Formula, Space group, System, Method, Result, experiment
KAu3SnSi2Te6, P312, -, r2SCAN+rVV10, density 6.55 g/cm³; energy above competing phases 70 meV/atom; cohesive energy 3.32 eV/atom, -
Hf2TaC2P, P63mc, -, r2SCAN meta-GGA, density 12.04 g/cm³; energy above competing phases 23 meV/atom; cohesive energy 7.63 eV/atom; states at Fermi level 0.162 per eV per atom, -
Ca2YAsSe2, Immm, -, r2SCAN+rVV10, density 4.37 g/cm³; energy above competing phases 93 meV/atom; cohesive energy 4.95 eV/atom, -
ScPt6In, Fm-3m, -, r2SCAN meta-GGA, density 17.30 g/cm³; energy above competing phases 30 meV/atom; cohesive energy 5.83 eV/atom; states at Fermi level 0.75 per eV per atom, -
Zr5Al2SiN, C2/m, -, DFT (PBEsol), density 5.82 g/cm³; energy above competing phases 47 meV/atom; states at Fermi level 0.59 per eV per atom, -
Cd3SeS2, P-3m1, -, r2SCAN+rVV10, density 6.38 g/cm³; cohesive energy 2.85 eV/atom, -
HgW2Te4, R-3m, -, r2SCAN+rVV10, density 9.70 g/cm³; energy above competing phases 65 meV/atom; cohesive energy 3.99 eV/atom, -
ZnSeO3, Pnma, -, r2SCAN+D4, density 5.65 g/cm³; energy above competing phases 29 meV/atom, ZnSeO3 (α): density = 3.94 g/cm³
Zr4CN2Cl2, P-3m1, -, r2SCAN+D4, density 5.69 g/cm³; energy above competing phases 111 meV/atom; states at Fermi level 0.20 per eV per atom, -
AgAuSb2Te2, Cc, -, r2SCAN+rVV10, density 8.03 g/cm³; cohesive energy 3.00 eV/atom, -
K3Mo4O12, Im-3m, -, r2SCAN meta-GGA, density 4.91 g/cm³; energy above competing phases 26 meV/atom; cohesive energy 5.31 eV/atom; states at Fermi level 0.19 per eV per atom, -
Hg3As2, Ia-3, spin-restricted, r2SCAN+rVV10, density 9.44 g/cm³; cohesive energy 1.52 eV/atom; states at Fermi level 0.144 per eV per atom, -
BaPbHf2Ge3O12, P2_12_12_1, -, r2SCAN meta-GGA, density 6.46 g/cm³; energy above competing phases 35 meV/atom; cohesive energy 5.89 eV/atom, -
Fe4CoNi, P3m1, -, r2SCAN meta-GGA, density 8.18 g/cm³; energy above competing phases 28 meV/atom; cohesive energy 4.77 eV/atom; states at Fermi level 0.74 per eV per atom, -
CdZn3BiSb7, P2_1, -, r2SCAN+rVV10, density 5.88 g/cm³; energy above competing phases 44 meV/atom; cohesive energy 2.39 eV/atom, -
InTe2, P-3m1, -, r2SCAN+rVV10, density 6.81 g/cm³; energy above competing phases 118 meV/atom; cohesive energy 2.79 eV/atom; states at Fermi level 0.54 per eV per atom, -
(NO)(BF3)(B2F7), P1, -, r2SCAN+rVV10, density 2.33 g/cm³; energy above competing phases 4 meV/atom; cohesive energy 4.93 eV/atom, -
YAsO3, P2_1/c, -, r2SCAN meta-GGA, density 5.17 g/cm³; energy above competing phases 91 meV/atom; cohesive energy 5.67 eV/atom, -
Na16Al8Ta5Nb3O40, P1, -, r2SCAN meta-GGA, density 4.63 g/cm³; energy above competing phases 22 meV/atom; cohesive energy 5.84 eV/atom, -
Sc6Ni18Ge11, Immm, -, r2SCAN meta-GGA, density 7.67 g/cm³; energy above competing phases -8 meV/atom; cohesive energy 4.88 eV/atom; states at Fermi level 0.45 per eV per atom, -
LiInGa2, P4/mmm, -, r2SCAN meta-GGA, density 5.90 g/cm³; energy above competing phases 99 meV/atom; cohesive energy 2.55 eV/atom; states at Fermi level 0.32 per eV per atom, -
HgAl2Sb2Te, Imm2, -, r2SCAN meta-GGA, density 5.56 g/cm³; energy above competing phases 9 meV/atom; cohesive energy 2.76 eV/atom, -
TcRu2RhB4, P-6m2, -, DFT (PBEsol), density 9.21 g/cm³; energy above competing phases 61 meV/atom; states at Fermi level 0.40 per eV per atom, -
SrNi9, P-1, -, r2SCAN meta-GGA, density 6.97 g/cm³; energy above competing phases 47 meV/atom; cohesive energy 4.33 eV/atom; states at Fermi level 0.96 per eV per atom, -
PdAs2Se2, R-3m, -, r2SCAN+rVV10, density 6.66 g/cm³; energy above competing phases 92 meV/atom; cohesive energy 3.38 eV/atom; states at Fermi level 0.37 per eV per atom, -
In3SnO6, R3, -, r2SCAN+rVV10, density 7.18 g/cm³; energy above competing phases 108 meV/atom; cohesive energy 4.61 eV/atom; states at Fermi level 0.09 per eV per atom, -
Cu3Zn2S5, R3m, -, r2SCAN meta-GGA, density 4.41 g/cm³; energy above competing phases 31 meV/atom; cohesive energy 3.48 eV/atom; states at Fermi level 0.53 per eV per atom, -
ZnSi7As2, I-4m2, -, r2SCAN+rVV10, density 3.33 g/cm³; energy above competing phases 24 meV/atom; cohesive energy 4.24 eV/atom, -
Bi7TaO16, P-1, -, r2SCAN meta-GGA, density 9.27 g/cm³; energy above competing phases 9 meV/atom; cohesive energy 4.31 eV/atom, -
LiAlSiS4, Pnma, -, r2SCAN meta-GGA, density 2.50 g/cm³; energy above competing phases 86 meV/atom; cohesive energy 4.18 eV/atom, -
CaSi2Se2, P-3m1, -, r2SCAN+rVV10, density 3.45 g/cm³; cohesive energy 4.41 eV/atom, -
Zr4N3, I4/mmm, -, r2SCAN meta-GGA, density 6.97 g/cm³; energy above competing phases 30 meV/atom; cohesive energy 6.98 eV/atom; states at Fermi level 0.48 per eV per atom, -